Computed values

According to HSE06, Sc on Hf's site near the interface of monoclinic HfO2(001) on amorphous SiO2 (1.1 Å into the monoclinic HfO2 from interface 2, at a site bonded to 7 O) (remark: one site in one model; a metastable level; involves a charge at which the stack's own anions bond to each other; this method missed its lab check; includes rebonding) has a vertical level above the valence band of monoclinic HfO2, charge +1 to 0 of 5.73 eV, a reorganisation energy released in charge state 0 after vertical charge transition from +1 of 4.45 eV and a configuration coordinate displacement ΔQ for the +1/0 transition of 5.6 amu^½ Å.